Calculated properties

According to HSE06, Cd$_4$MnSe$_4$Te (space group I$\bar{4}$) has a magnetization M of 0.50 μB/atom.

At the r2SCAN level, Sr$_2$ScFe$_3$O$_9$ (space group P$\bar{3}$m1) (keeping the Sr$_2$LaFe$_3$O$_9$ lattice) shows a magnetization M of 0.81 μB/atom.

According to LDA, CrCu3 (space group Pmmn) (+2% biaxial strain in the (001) plane) has a magnetization M of 0.00 μB/atom.

According to SOGGA11, ZnMn$_2$CrO$_6$ (space group R3) (under biaxial strain of +1.5% in the (0001) plane, other dimensions fixed) has a magnetization M of 0.40 μB/atom.

At the HISS level, MnPdNi$_4$ (space group F$\bar{4}$3m) (FM configuration) shows a magnetization M of 1.15 μB/atom.

According to LDA, V$_3$S$_2$Te$_4$ (space group P3m1) (keeping the Nb$_3$S$_2$Te$_4$ lattice) has a magnetization M of 0.21 μB/atom.

According to HSE06, NbRh2Fe (space group P4/mmm) has a magnetization M of 0.91 μB/atom.

At the vdW-DF2 level, MnPtO$_4$ (space group C2/m) shows a magnetization M of 0.50 μB/atom.

At the HSE06 level, La$_2$NiPtO$_6$ (space group C2/m) (UUD spin structure) shows a magnetization M of 0.07 μB/atom.

At the PBEsol level, Cr$_3$NbZr$_2$N$_6$ (space group P3m1) shows a magnetization M of 0.58 μB/atom.

According to HSE06, Nb4W2CoCu (space group R-3m) has a magnetization M of 0.19 μB/atom.

According to r2SCAN, thortveitite-type manganese pyrovanadate (-1.6% biaxial strain parallel to (001)) has a magnetization M of 0.91 μB/atom.